DFT results

When Ga_Au in purple plague (AuAl2) (Fm-3m, no. 225) (12.5% Ga) is calculated with MS2, the DOS within ~0.4 eV of EF is 0.257 states/eV per atom. We ran HSE06 on YScIn6 (P4/mmm, no. 123) and found that its DOS within ~0.4 eV of EF is 0.372 states/eV per atom. We ran HSE06 on Ta_V (site 2 of 3) in V3SnO8 (P2, no. 3) (1 in 6) and found that its DOS within ~0.4 eV of EF is 0.003 states/eV per atom, its total spin moment per cell is 6 Bohr magnetons and its largest atomic spin magnetic moment is 1.578 Bohr magnetons. When Sc substituting for La in MgLa2MoO6 (R-3) (1 in 6) is calculated with r²SCAN, the DOS within ~0.4 eV of EF is 0.314 states/eV per atom, the spin polarization near EF is 99.88 %, the total spin moment per cell is 6 Bohr magnetons and the largest atomic spin magnetic moment is 1.355 Bohr magnetons. We ran HSE06 on Zn_Al in TaRuCoAl (F-43m, no. 216) (1 in 8) and found that its DOS within ~0.4 eV of EF is 0.247 states/eV per atom, its spin polarization near EF is 98.59 %, its total spin moment per cell is 7 Bohr magnetons and its largest atomic spin magnetic moment is 1.509 Bohr magnetons. We ran MS-B86bl on neutral Al_i in Y3Ir2NiAl3 (P31m, no. 157) (27-atom cell) and found that its DOS within ~0.4 eV of EF is 0.534 states/eV per atom. We ran WC on LaZn3Ge (Fmm2, no. 42) and found that its DOS within ~0.4 eV of EF is 0.273 states/eV per atom. When Al_Si (5-fold site) in Ca2Pt4GaSi3 (C222, no. 21) (1 in 9) is calculated with r²SCAN, the DOS within ~0.4 eV of EF is 0.466 states/eV per atom. When SrZn2Al6 (P4/mmm) is calculated with WC, the DOS within ~0.4 eV of EF is 0.413 states/eV per atom. We ran MS-B86bl on Heusler LiNi2Ge and found that its DOS within ~0.4 eV of EF is 0.594 states/eV per atom. When N_O (next to 2 Ti and 1 W) in WTiO4 (I-4m2, no. 119) (25% N) is calculated with r²SCAN, the DOS within ~0.4 eV of EF is 0.457 states/eV per atom. When Si_Ge in Co2AlGe (P4/mmm, no. 123) (1 in 8) is calculated with r²SCAN, the DOS within ~0.4 eV of EF is 0.476 states/eV per atom. We ran r²SCAN on Zn_Al (12-fold site) in ZrRhAl5 (P4/mmm, no. 123) (5% Zn) and found that its DOS within ~0.4 eV of EF is 0.258 states/eV per atom. When Mo2Ru3Co3 (Amm2, no. 38) is calculated with r²SCAN, the DOS within ~0.4 eV of EF is 0.832 states/eV per atom. We ran PBEsol on neutral Zn_i in Sr2Au6AgZn (C2/m, no. 12) (30-atom cell) and found that its DOS within ~0.4 eV of EF is 0.346 states/eV per atom. When neutral V_Pd (11-fold site) in Pd3Ni3Ag2Sn4 (P2/m, no. 10) (24-atom cell) is calculated with r²SCAN+SOC, the DOS within ~0.4 eV of EF is 0.381 states/eV per atom. When Zr_Sc in YScCu2Ga2 (P-3m1, no. 164) (1 in 6) is calculated with optPBE-vdW, the DOS within ~0.4 eV of EF is 0.595 states/eV per atom. When Nb3V8Ru (R3m) is calculated with r²SCAN, the DOS within ~0.4 eV of EF is 0.801 states/eV per atom. When a neutral Zn vacancy (5-fold site) in Ca2Ag4Zn3Al (P-4m2) (30-atom cell) is calculated with PBEsol (remark: doubtful: it relaxed to a cell whose proportions differ from the given one's by over 8%), the DOS within ~0.4 eV of EF is 0.440 states/eV per atom. When Mn_Ni in IrNi3Si4 (R3, no. 146) (1 in 12) is calculated with PBEsol, the DOS within ~0.4 eV of EF is 0.316 states/eV per atom. We ran HSE06 on Ta2WMo2Si3 (C2/c, no. 15) and found that its DOS within ~0.4 eV of EF is 0.366 states/eV per atom. We ran r²SCAN on Ti_Zr in beta-ZrSi (1 in 12) and found that its DOS within ~0.4 eV of EF is 0.335 states/eV per atom. When Be substituting for Mn in AlB2-type MnB2 (P6/mmm) (1 in 8) is calculated with vdW-DF2, the DOS within ~0.4 eV of EF is 0.333 states/eV per atom, the spin polarization near EF is 0.27 %, the total spin moment per cell is 4.332 Bohr magnetons and the largest atomic spin magnetic moment is 2.438 Bohr magnetons. We ran WC on Ge_Al in Y3AlN (Pm-3m, no. 221) (1 in 7) and found that its DOS within ~0.4 eV of EF is 0.406 states/eV per atom. We ran optPBE-vdW on Ga_Pt in PtPdCuSn (I-4m2, no. 119) (1 in 8) and found that its DOS within ~0.4 eV of EF is 0.401 states/eV per atom. When neutral Pt_Sn in Pt7Sn (Fm-3m, no. 225) (32-atom cell) is calculated with r²SCAN, the DOS within ~0.4 eV of EF is 1.107 states/eV per atom. When ScTi7Ni4 (Cm, no. 8) (close pair) is calculated with r²SCAN, the DOS within ~0.4 eV of EF is 1.121 states/eV per atom and the E_int of the pair (< 0 for attraction) is -0.253 eV. We ran HSE12s on neutral H_i in PtZn3 (Pm-3m, no. 221) (32-atom cell) and found that its DOS within ~0.4 eV of EF is 0.213 states/eV per atom. We ran r²SCAN+D3(BJ) on Zn_Mg (next to 1 Ca and 11 Mg) in CaMg8 (I4/mmm, no. 139) (1 in 24) and found that its DOS within ~0.4 eV of EF is 0.435 states/eV per atom. When neutral N_i in Ti2ZnO (P2_1/m, no. 11) (32-atom cell) is calculated with HSE06, the DOS within ~0.4 eV of EF is 0.431 states/eV per atom. We ran rVV10 on TiPt4Se10 (P-3m1, no. 164) and found that its DOS within ~0.4 eV of EF is 0.356 states/eV per atom. When rock-salt ScN (Fm-3m, no. 225) is calculated with LDA, the DOS within ~0.4 eV of EF is 0.041 states/eV per atom.